Simulation summary

| Formula | Theory | Remark | Reaction threshold energy from thermochemistry at 0 K [eV] |
|---|---|---|---|
| Cl⁻ + Al(CF3)⁺ ion-pair channel of gas-phase Al(CF3)Cl under electron impact | PBE0-D3(BJ)//ωB97X-D3(BJ) | not checked against measurements | 8.50 |
| gas-phase dissociative attachment (e + Nb(SH)5 → SH + Nb(SH)4⁻) | ωB97M-V//ωB97X-D3(BJ) | not checked against measurements; far from the other functionals; a ground state's spin is unsure | -0.13 |